DFT results

According to r2SCAN meta-GGA, CaRh2Ga2 in I4/mmm, no. 139 has a bulk modulus of 100 GPa.

At the r2SCAN meta-GGA level, MnCu5 in Cmmm, no. 65 shows a volume of 12.0 Å³/atom.

According to r2SCAN meta-GGA, MgHf2ZrRh4 in R-3m, no. 166 has an electrons per atom (filled shells, Hf 5d) of 2.9, a band centre from the Fermi level (filled shells, Hf 5d) of -3.29 eV, an electrons per atom (filled shells, Zr 4d) of 2.9, a band centre from the Fermi level (filled shells, Zr 4d) of -3.47 eV, an electrons per atom (filled shells, Rh 4d) of 8.4 and a band centre from the Fermi level (filled shells, Rh 4d) of -3.29 eV.

At the r2SCAN meta-GGA level, Y4RuPt3 in P4/mmm, no. 123 shows an interband ε2 (0.5 eV) of 46, an interband ε2 (0.75 eV) of 37, an interband ε2 (1 eV) of 29, an interband ε2 (1.25 eV) of 23, an interband ε2 (1.5 eV) of 19 and an interband ε2 (2 eV) of 12.

At the r2SCAN+rVV10 level, KRuCl4 in P-1, no. 2 shows a mean Bader charge (K) of 0.88 e, a mean Bader charge (Ru) of 1.20 e and a mean Bader charge (Cl) of -0.52 e.

At the r2SCAN+rVV10 level, C14H8CuN8 in Cc, no. 9 shows a mean Bader basin volume (Cu) of 10.3 Å³, a mean Bader basin volume (C) of 9.4 Å³, a mean Bader basin volume (N) of 17.5 Å³ and a mean Bader basin volume (H) of 5.9 Å³.

At the r2SCAN meta-GGA level, V2CrFe in Fm-3m, no. 225 shows a magnetic moment of 0.14 μB/atom.

According to r2SCAN meta-GGA, LiSrAlF6 in P21/c has an electron effective mass of 0.59 m_e.

At the r2SCAN meta-GGA level, Mg4Pd2In5 in P2/m shows a bulk modulus of 58 GPa.

At the r2SCAN+rVV10 level, GaZr4Se8 in R-3m, no. 166 shows a plasma frequency of 2.11 eV, a rms Fermi velocity of 3.55 ×10⁵ m/s, a resistivity times mean free path of 41.5 ×10⁻¹⁶ Ω m², a lowest plasma frequency of 0.84 eV, a highest plasma frequency of 2.51 eV and a resistivity times mean free path along best axis of 29.6 ×10⁻¹⁶ Ω m².

According to r2SCAN meta-GGA, Rb4IO6 in R-3c has a plasma frequency of 0.26 eV, a rms Fermi velocity of 0.35 ×10⁵ m/s, a resistivity times mean free path of 277 ×10⁻¹⁶ Ω m², a lowest plasma frequency of 0.24 eV, a highest plasma frequency of 0.27 eV and a resistivity times mean free path along best axis of 270 ×10⁻¹⁶ Ω m².

At the r2SCAN meta-GGA level, Ca2CoZnN in P4/mmm, no. 123 shows a unscreened plasma energy of free electrons of 3.57 eV, a lowest plasmon of 8.29 eV, a plasmonic quality −ε1/ε2 at 633 nm of 0.33, a sunlight absorbed by an opaque piece of 45 %, a daylight through a 10 nm film of 43 % and a width of hyperbolic range of 0.00 eV.

According to r2SCAN meta-GGA, HfIrPtZn in I-4m2, no. 119 has an interband ε2 (3 eV) of 17 and an interband ε2 (5 eV) of 12.

At the r2SCAN+rVV10 level, SrAg2GeSe4 in I222, no. 23 shows a distance to the next valence band of 1.77 eV.

According to r2SCAN meta-GGA, MnCoSi in P-62m, no. 189 has an electrons per atom (filled shells, Mn 3d) of 5.7, a band centre from the Fermi level (filled shells, Mn 3d) of -3.24 eV, an electrons per atom (filled shells, Co 3d) of 8.0, a band centre from the Fermi level (filled shells, Co 3d) of -2.72 eV, an electrons per atom (filled shells, Si 3p) of 3.2 and a band centre from the Fermi level (filled shells, Si 3p) of -4.67 eV.

At the r2SCAN+rVV10 level, RbCeCuBr6 in P-1, no. 2 shows an electrons per atom (filled shells, Rb 4p) of 6.0, a band centre from the Fermi level (filled shells, Rb 4p) of -10.44 eV, an electrons per atom (filled shells, Ce 5d) of 1.8, an electrons per atom (filled shells, Ce 4f) of 1.1, a band centre from the Fermi level (filled shells, Ce 4f) of -0.65 eV and an electrons per atom (filled shells, Cu 3d) of 9.5.

At the r2SCAN meta-GGA level, Sc4P3S in Cmmm, no. 65 (remark: metallic, and in good metals electrons carry most of the heat) shows a bulk over shear modulus of 1.40, a longitudinal sound speed of 7.70 km/s, a transverse sound speed of 4.65 km/s, a mean sound speed of 5.15 km/s, a Debye temperature of 579 K and a minimum lattice thermal conductivity of 1.4 W/(m K).

According to r2SCAN+U, Fe5(PO4)4 in P-1 has a formation energy of -2.17 eV/atom.

At the r2SCAN meta-GGA level, Mg14CrAl in P-6m2 shows a volume of 21.5 Å³/atom.

According to r2SCAN+rVV10 shifted to the HSE06 gap, Hf2ZrS6 in C2/m, no. 12 has a refractive index at long wavelengths of 2.76, an electronic permittivity of 7.62, a refractive index at 589 nm of 3.14, a birefringence at long wavelengths of 0.409, a birefringence at 589 nm of 0.604 and an onset of direct absorption at 1 per μm of 2.64 eV.

At the r2SCAN shifted to the HSE06 gap level, LaAuOSe in P4bm, no. 100 shows a computed onset above band gap of 0.06 eV, an onset of direct absorption at 10 per μm of 2.73 eV, a direct absorption at 589 nm of 1.0 per μm and an efficiency of an ideal solar cell 0.5 μm thick by direct absorption of 19.7 %.

At the r2SCAN+rVV10 level, IrWSe4 in Cm shows an electrons per atom (filled shells, Ir 5d) of 7.6, a band centre from the valence band top (filled shells, Ir 5d) of -3.98 eV, an electrons per atom (filled shells, W 5d) of 4.8, a band centre from the valence band top (filled shells, W 5d) of -3.63 eV, an electrons per atom (filled shells, Se 4p) of 4.3 and a band centre from the valence band top (filled shells, Se 4p) of -4.07 eV.

At the r2SCAN meta-GGA level, Mn2PdAu2 in C2/m, no. 12 shows a states at the Fermi level per eV per atom of its element (Mn 3d) of 0.26, a states at the Fermi level per eV per atom of its element (Pd 4d) of 0.17 and a states at the Fermi level per eV per atom of its element (Au 5d) of 0.059.

At the r2SCAN meta-GGA level, Hf6Ru5Ir in Immm shows a reflectance (450 nm) of 44 %, a reflectance (550 nm) of 47 %, a reflectance (633 nm) of 51 % and a reflectance (650 nm) of 52 %.